Simulation summary

Task: estimate the MACE-MPA-0 (machine-learned potential) result for Pt2AgCu4Al3 (space group Cm).
Answer: enthalpy of formation -0.35 eV per atom

Task: estimate the revTPSS result for TiRe2 (space group P6_3/mmc) (remark: doubtful: it includes the strain energy of another functional's geometry).
Answer: enthalpy of formation -0.17 eV per atom

Task: estimate the r²SCAN+rVV10 result for Pt4Se7Te (space group Cm) (remark: doubtful: it relaxed to a cell whose proportions differ from the given one's by over 8%).
Answer: enthalpy of formation -0.44 eV per atom

Q: What does PBE+D3(BJ) give for a sheet of HfSnS2Se2 (space group P2/m) (1 layer)?
A: The enthalpy of formation is -0.81 eV per atom.

Task: estimate the LDA result for Ni6CuAgAl8 (space group Cmmm).
Answer: enthalpy of formation -0.55 eV per atom

Task: estimate the WC result for HfZrO4 (space group P21) (remark: doubtful: it includes the strain energy of another functional's geometry).
Answer: enthalpy of formation -3.67 eV per atom

Task: estimate the AM05 result for Nb4TaVC2N4 (space group Cm) (remark: doubtful: it includes the strain energy of another functional's geometry).
Answer: enthalpy of formation -0.90 eV per atom

Task: estimate the LDA result for SrPbHfRuO6 (space group Pmmm) (remark: doubtful: it includes the strain energy of another functional's geometry).
Answer: enthalpy of formation -2.65 eV per atom

Q: What does r2SCAN give for SnPbSi2CGe3 (space group Pm)?
A: The enthalpy of formation is 0.37 eV per atom.

Q: What does optB88-vdW give for InGaSeTe (space group R3m) (remark: doubtful: it includes the strain energy of another functional's geometry)?
A: The enthalpy of formation is -0.39 eV per atom.

Q: What does PBE give for HfVGe (space group I4/mmm)?
A: The enthalpy of formation is -0.61 eV per atom.

Q: What does optB88-vdW give for hexagonal tungsten disilicide (remark: doubtful: it includes the strain energy of another functional's geometry)?
A: The enthalpy of formation is -0.07 eV per atom.
Measurements on WSi2 (I4/mmm) find a formation enthalpy of -91.8 kJ/mol.

Task: estimate the rVV10 result for GeSb2SeTe3 (space group R3m).
Answer: enthalpy of formation -0.13 eV per atom

Q: What does PBE+D3(BJ) give for Ta3ReS4Te4 (space group Pm)?
A: The enthalpy of formation is -0.68 eV per atom.

Task: estimate the PBE+D3 result for K3BiS4 (space group Cmc2_1) (remark: doubtful).
Answer: enthalpy of formation -0.87 eV per atom

Q: What does LDA give for Pb3HgSeTe3 (space group Amm2)?
A: The enthalpy of formation is -0.34 eV per atom.

Q: What does LDA give for Na2InAgH4O4 (space group I-42m) (remark: doubtful: it relaxed to a cell whose proportions differ from the given one's by over 8%)?
A: The enthalpy of formation is -1.15 eV per atom.

Q: What does PBEsol give for GeHfSiO6 (space group P2)?
A: The enthalpy of formation is -2.50 eV per atom.

Q: What does PBE+D3(BJ) give for a sheet of Hf3VSe8 (space group C2/m) (1 layer) (remark: doubtful)?
A: The enthalpy of formation is -1.01 eV per atom.

Task: estimate the PBE result for KRbAgAlF6 (space group F-43m) (remark: doubtful: it includes the strain energy of another functional's geometry).
Answer: enthalpy of formation -2.77 eV per atom

Task: estimate the r2SCAN result for InGa2Al3As4P2 (space group P1) (remark: doubtful: it includes the strain energy of another functional's geometry).
Answer: enthalpy of formation -0.53 eV per atom

Task: estimate the PBE result for In4Ga2PAs5 (space group Cm).
Answer: enthalpy of formation -0.27 eV per atom

Task: estimate the r2SCAN result for Na3BSe2S (space group Cc).
Answer: enthalpy of formation -1.03 eV per atom

Q: What does PBE give for HfSn2SiO8 (space group Pmmm) (remark: doubtful: it includes the strain energy of another functional's geometry)?
A: The enthalpy of formation is -2.15 eV per atom.

Q: What does r²SCAN+D3(BJ) give for ZnScGaO4 (space group Imma)?
A: The enthalpy of formation is -2.60 eV per atom.

Task: estimate the r2SCAN result for Sc2Al (space group P6_3/mmc).
Answer: enthalpy of formation -0.39 eV per atom

Task: estimate the PBEsol+D3 result for In2TeSe (space group P6_3mc).
Answer: enthalpy of formation -0.38 eV per atom

Task: estimate the LDA result for Nb3C2I (space group P-3m1) (remark: doubtful: it includes the strain energy of another functional's geometry).
Answer: enthalpy of formation -0.51 eV per atom

Q: What does PET-OMat-S (machine-learned potential) give for Hf4Tl3 (space group P6/mmm)?
A: The enthalpy of formation is 0.20 eV per atom.

Q: What does optB86b-vdW give for a sheet of Td-WSe2 (space group Pmn21) (1 layer) (remark: doubtful: it includes the strain energy of another functional's geometry)?
A: The enthalpy of formation is -0.38 eV per atom.

Task: estimate the rVV10 result for PbGeSe2 (space group P2_1/m).
Answer: enthalpy of formation -0.39 eV per atom

Q: What does PW91 give for Zr3WRu2Si3 (space group Amm2)?
A: The enthalpy of formation is -0.82 eV per atom.